Simulation summary

At the LDA level, the Ba1 Ga4 Sn1(11-20) surface (No. 156) (9.5 Å film) shows a DOS within ~0.2 eV of EF of 0.413 states/eV per atom.

At the PBE level, TiMoC (P3m1) shows a DOS within ~0.2 eV of EF of 0.625 states/eV per atom, a mean carrier speed at the Fermi energy of 1.985 10⁵ m/s, a C11 of 399.2 GPa, a C12 of 149.8 GPa, a C13 of 114.8 GPa and a C33 of 396.7 GPa.

According to LDA, FeOCl (Pmmn) has a DOS within ~0.2 eV of EF of 1.085 states/eV per atom, a spin polarization around the Fermi energy of -46.66 % and a largest single-site spin moment (m_max) of 3.045 μ_B.

According to RPBE, TiNbSi4 (F222) has a DOS within ~0.2 eV of EF of 0.257 states/eV per atom.

At the LDA level, a slab model of the (0001) surface of Ir1 Ru1 (about 9 Å thick ({0001} on the underlying hexagonal axes)) shows a DOS within ~0.2 eV of EF of 0.915 states/eV per atom.

According to PBE, the (100) surface of TiVO4 (Cmmm) (9.7 Å film) has a DOS within ~0.2 eV of EF of 0.322 states/eV per atom, a spin polarization around the Fermi energy of 97.90 % and a largest single-site spin moment (m_max) of 0.971 μ_B.

At the PBE level, the (010) surface of AgCuS2 (P21/c) (7.2 Å film) shows a DOS within ~0.2 eV of EF of 0.570 states/eV per atom.

According to PW91, the (010) surface of CrB-type YGe (Cmcm) (5.4 Å film) has a DOS within ~0.2 eV of EF of 1.006 states/eV per atom.

According to LDA, a freestanding sheet of Co1 Fe1 Se1 Te1 (No. 25) (2 layers) (remark: doubtful) has a DOS within ~0.2 eV of EF of 0.554 states/eV per atom.

According to WC, Fe5 Ni2 (No. 12) has a DOS within ~0.2 eV of EF of 1.153 states/eV per atom, a spin polarization around the Fermi energy of -5.63 % and a largest single-site spin moment (m_max) of 2.284 μ_B.

According to PBEsol, Zr2N (P42/mnm) has a DOS within ~0.2 eV of EF of 0.522 states/eV per atom.

According to WC, Mo (Im-3m) has a DOS within ~0.2 eV of EF of 0.625 states/eV per atom and a mean carrier speed at the Fermi energy of 7.858 10⁵ m/s.